{"formula": "TiSb(PO4)3", "sg": "R3c", "xc": "HSE", "calculated band gap Eg [eV]": 4.5}
{"formula": "CaVO(AsO4)", "sg": "P21", "xc": "r²SCAN", "elastic tensor component C44 [GPa]": 61.0, "elastic tensor component C55 [GPa]": 49.6, "elastic tensor component C66 [GPa]": 54.7, "elastic tensor component C15 [GPa]": -0.5, "elastic tensor component C25 [GPa]": -0.4, "elastic tensor component C35 [GPa]": -1.2}